When an isolated sheet of SnPbSe2Te is calculated with r2SCAN (remark: doubtful: the average over energy may be far from the value at the Fermi level itself, and can even change the other way), the average DOS within approximately ±0.2 eV of the Fermi level is 0.436 states/eV per atom. When orthorhombic ReW2O9 [Cmmm, No. 65] (+0.75% [100] uniaxial strain) is calculated with LDA (remark: doubtful), the average DOS within approximately ±0.4 eV of the Fermi level is 0.141 states/eV per atom.